compound, system, method, remark, molecular adsorption energy (negative if bound) [eV]
a-SiO2 (4.1 OH/nm²), "(cyclopentadienyl)tris(dimethylamido)hafnium adsorbed on a full inhibitor layer of butyltrihydroxysilane (bound by Si(nBu)(OH)3 + H* → SiC4H11O2* + H2O; 2.8 per nm²), A = 1.45 nm² per cell", HSE06-D3(BJ)//r2SCAN+rVV10, not checked against measurements; one patch of a glass that a learned potential made; the slab has a lower form, -1.00
bare W(110) slab, "bis(ethylbenzene)molybdenum adsorbed on a full inhibitor layer of butanal (bound by butanal → C4H7O* + ½ H2; 4.0 per nm²), less one molecule per cell,, A = 1.48 nm² per cell", r2SCAN+rVV10, not checked against measurements, -1.12
bare TiN(100) surface, "bis(tert-butylimido)bis(dimethylamido)molybdenum adsorbed on a full inhibitor layer of acetylacetone (enol) (bound by Hacac → C5H7O2* + ½ H2; 3.4 per nm²), A = 1.78 nm² per cell", r2SCAN+rVV10, not checked against measurements; its electronic state is in doubt, -0.81
a-Ta2O5 (4.7 OH/nm²), "HfCl4 adsorbed on a full inhibitor layer of ethanol (bound by EtOH + OH* → C2H5O* + H2O; 4.7 per nm²), A = 1.27 nm² per cell", HSE06-D3(BJ)//r2SCAN+rVV10, not checked against measurements; one patch of a glass that a learned potential made; the slab has a lower form, -0.57
a-Al2O3 (7.2 OH/nm²), "Mo(CO)6 adsorbed on a full inhibitor layer of ethanol (bound by EtOH + OH* → C2H5O* + H2O; 5.4 per nm²), less one molecule per cell,, A = 1.11 nm² per cell", optB88-vdW//r2SCAN+rVV10, not checked against measurements; one patch of a glass that a learned potential made; the slab has a lower form, -0.95
bare Ru(0001) slab, "tricarbonyl(trimethylenemethane)ruthenium adsorbed on a full inhibitor layer of trimethoxy(propyl)silane (bound by Si(nPr)(OMe)3 → SiC6H15O3* + ½ H2; 1.9 per nm²), A = 1.57 nm² per cell", optB88-vdW//r2SCAN+rVV10, not checked against measurements, -0.65
bare Mo(110) slab, "MoO2Cl2 adsorbed on a full inhibitor layer of trimethoxy(phenyl)silane (bound by SiPh(OMe)3 → SiC9H13O3* + ½ H2; 1.3 per nm²), A = 1.54 nm² per cell", optB88-vdW//r2SCAN+rVV10, not checked against measurements, -4.34
a-HfO2 (6.7 OH/nm²), "H2O adsorbed on a full inhibitor layer of butylphosphonic acid (bound by BuPO3H2 + OH* → PC4H10O3* + H2O; 3.3 per nm²), A = 1.19 nm² per cell", r2SCAN+rVV10, this method missed its lab check on layers' densities and losses; includes a rearrangement of the surface; one patch of a glass that a learned potential made, -0.88
bare Cu(111), "HfCl4 adsorbed on a full inhibitor layer of methanesulfonic acid (bound by MeSO3H → CH3SO3* + ½ H2; 5.4 per nm²), 1.48 nm² cell", optB88-vdW//r2SCAN+rVV10, not checked against measurements; the reference layer relaxed to a lower form, -1.12
"NH2/NH3-terminated AlN(0001), with NH2 on 3/4 and NH3 on 1/4 of the topmost Al atoms", "MoOF4 adsorbed, A = 1.00 nm² per cell", HSE06-D3(BJ)//r2SCAN+rVV10, not checked against measurements; includes a surface proton's move; the polar slab has an unscreened field, -1.15
"amorphous Si3N4, surface groups: 4.3 NH2/nm² + 4.3 NH/nm²", "bis(2,4-dimethylpentadienyl)ruthenium adsorbed on a full inhibitor layer of acetic acid (bound by AcOH + NH2* → C2H3O2* + NH3; 4.3 per nm²), A = 1.16 nm² per cell", ωB97M-V//r2SCAN+rVV10, not checked against measurements; one patch of a glass that a learned potential made; the slab has a lower form, -0.95
bare Co(0001) slab, "tricarbonyl(trimethylenemethane)ruthenium adsorbed, A = 0.84 nm² per cell", optB88-vdW//r2SCAN+rVV10, not checked against measurements; the adsorbed molecule has a nearly broken bond, -2.54
clean TiSi2(001) with the C54 structure, "HfCl4 adsorbed on a full inhibitor layer of 3-hexyne (bound by hexyne → C6H9* + H*; 2.6 per nm²), less one molecule per cell,, A = 1.57 nm² per cell", rev-vdW-DF2//r2SCAN+rVV10, not checked against measurements; the slab has a lower form, -3.07